formula, system, method, remark, result
gaseous InMe3(OH2), name: aquatrimethylindium, ωB97X-D3(BJ), -, zero-point energy 3.532 eV
gaseous GeCl4(NMe3)⁺, "doublet, in loosely held pieces, cation of: tetrachloro(trimethylamine)germanium", ωB97X-D3(BJ), -, zero-point energy 3.443 eV
gaseous Re(O)Me⁻, "quartet, anion of: methyloxorhenium", ωB97X-D3(BJ), a ground state's spin is unsure, zero-point energy 0.997 eV; lowest harmonic wavenumber 147 cm-1; highest harmonic wavenumber 3072 cm-1
gaseous Si(SiMe3)F2, name: difluoro(trimethylsilyl)silicon, ωB97X-D3(BJ), -, zero-point energy 3.208 eV
gaseous PbH3⁻, "singlet, anion of: lead trihydride", ωB97X-D3(BJ), -, zero-point energy 0.403 eV
gaseous FeMe2⁺, "quartet, cation of: dimethyliron", ωB97X-D3(BJ), -, zero-point energy 1.922 eV
gaseous ScF⁺, "doublet, cation of: scandium monofluoride", ωB97X-D3(BJ), -, zero-point energy 0.047 eV; harmonic wavenumber 758 cm-1
gaseous IrCl(CO)⁻, "doublet, anion of: carbonylchloroiridium", ωB97X-D3(BJ), -, zero-point energy 0.258 eV; lowest harmonic wavenumber 80 cm-1; highest harmonic wavenumber 1991 cm-1